triclinic ZnInAlSeTe3 (#1) | vdW-DF2 (remark: without LO-TO splitting) | highest phonon wavenumber at q = 0 (without LO–TO splitting) 296 cm⁻¹
tetragonal CaZnGa3 (#119) | DFT (PBEsol) | lowest optical-branch frequency at the BZ center (negative for an imaginary mode) 60.90 cm⁻¹ | phonon-limited basal-plane resistivity at 300 K 10.39 μΩ·cm | e-ph resistivity at 300 K (I ∥ c) 27.42 μΩ·cm | λe-ph 0.293 | conduction-electron mean free path at 300 K 15.62 nm
tetragonal ordered NaCaP0.5As0.5 (#99) | PET-OMat-S (machine-learned potential) (remark: without LO-TO splitting) | highest phonon wavenumber at q = 0 (without LO–TO splitting) 246 cm⁻¹
tetragonal MgScPt (#107), at the lattice parameters of MgScNi | PET-OMat-S (machine-learned potential) (remark: without LO-TO splitting) | highest phonon wavenumber at q = 0 (without LO–TO splitting) 312 cm⁻¹
trigonal Ti6Al2N (#164) | DFT (PBEsol) | V/N 14.8 Å3/atom
Pd2B (Pnnm), -3.6% biaxial strain in the (100) plane, other dimensions held | DFT (PBEsol) | lowest optical-branch frequency at the BZ center (negative for an imaginary mode) 122.7 cm⁻¹
tetragonal LaAg4In2 (#139) | vdW-DF2 | electronic DOS in a window of about ±0.2 eV centered on the Fermi energy 0.503 states/eV per atom
monoclinic YFeOSe2 (#12) | DFT (PBEsol) | VRH Poisson's ratio 0.293 | polycrystalline P-wave velocity 5.125 km/s | S-wave velocity of the polycrystalline material 2.775 km/s | θD^el 366.8 K
AlNbO4 (F-43m) | PET-MAD-S 1.6 (machine-learned potential) | GH 19.49 GPa | Hill-averaged Young's modulus 54.78 GPa | C11 112.8 GPa | C12 88.41 GPa | C44 26.65 GPa | VRH Poisson's ratio 0.405
FeCo2GaC (P4/mmm) | DFT (PBEsol) | total magnetic moment per atom 0.19 μB per atom
tetragonal CaVO2H (#123) | r2SCAN+rVV10 (remark: not the ground state; doubtful) | calculated band gap Eg 0.00 eV
EuVNiAs2 (I-4m2) | hybrid DFT (HSE06) | total magnetic moment per atom 1.66 μB per atom
VTi2SiC4 (P3m1), -1.5% uniaxial strain along [11-20] | GFN1-xTB (tight binding) (remark: without LO-TO splitting) | highest phonon wavenumber at q = 0 (without LO–TO splitting) 759 cm⁻¹
cubic Cs2RbSbF6 (#225) | PET-MAD-S 1.6 (machine-learned potential) | lowest optical-branch frequency at the BZ center (negative for an imaginary mode) -74.35 cm⁻¹
Fe5Ga (Cmmm), +0.8% biaxial strain in the (001) plane | DFT (r2SCAN) (remark: without LO-TO splitting) | highest phonon wavenumber at q = 0 (without LO–TO splitting) 299 cm⁻¹
Mg3ZnSe4 (I-42m) | DFT (PBEsol) | lowest optical-branch frequency at the BZ center (negative for an imaginary mode) 72.10 cm⁻¹ | average high-frequency dielectric constant 5.298 | orientationally averaged refractive index in the long-wavelength limit 2.302 | ne − no 0.001
trigonal Ca3Cu2Zn2P4 (#164) | hybrid DFT (HSE06) (remark: without LO-TO splitting) | highest phonon wavenumber at q = 0 (without LO–TO splitting) 319 cm⁻¹
triclinic In2Ga3AlP2As4 (#1) | DFT (r2SCAN) | V/N 23.6 Å3/atom
orthorhombic NiZnSi (#74) | PBEsol+DMFT | largest paramagnetic-state d-shell local moment at long times 0.039 Bohr magnetons | highest instantaneous on-site magnetic moment of the d electrons 0.926 Bohr magnetons | quasiparticle mass enhancement 1.082
monoclinic Sr2H4SeS3 (#8) | PET-MAD-S 1.6+D3(BJ) (machine-learned potential) | compression modulus 18 GPa
CsKMg2As2 (P4mm) | DFT (LDA) | V/N 27.3 Å3/atom
CoMn3Ni4 (P4/mmm) | DFT (PBEsol) (remark: not the ground state) | mass per unit volume 9.074 g/cm³ | mean nearest-neighbour (NN) spacing 2.425 angstrom | lattice parameter a 2.425 angstrom | unit cell dimension c 14.28 angstrom | Mn-site bond length averaged over the 12 nearest neighbours 2.459 angstrom
cubic Rb2PdH6 (#225) | DFT (LDA) | formation enthalpy -0.38 eV/atom
ScPSe3 (P21/m) | hybrid DFT (HSE06) | calculated Eg (direct) 0.834 eV